DFT (PBEsol) predicts that Cu2RhPt in P3m1 has a formation energy of 0.04 eV per atom.
DFT (r2SCAN) predicts that Zn2CdSeTe2 in Cm (-1.2% (010) biaxial strain) has a lattice constant a of 14.16 Å, a lattice constant b of 4.345 Å, a lattice constant c of 6.039 Å, a density of 5.687 g/cm³, a mean distance to the nearest neighbour of 2.548 Å and a shortest distance from Se to its first shell of neighbours of 2.440 Å.
DFT (LDA) gives cubic Laves phase SrPd2 in Fd-3m a density of states within about 0.2 eV of the Fermi level of 0.497 states/eV per atom.
PBE+U predicts that FeCdNaF6 in P321 has a largest spin moment on one atom of 4.430 μB.
LAK predicts that VMg4N4 in P-43m (without spin polarization) has an energy relative to the ferromagnetic start of 444.1 meV per V atom.
DFT (PBEsol) gives Ba5OSe4 in I4/mmm a volume of 33.1 Å³ per atom.
HSE03 gives MgGeO2 in P4/nmm a theoretical band gap of 1.87 eV.
BLYP gives AlPdAg2 in P3m1 (under 2.5 GPa) a density of states within about 0.2 eV of the Fermi level of 0.359 states/eV per atom.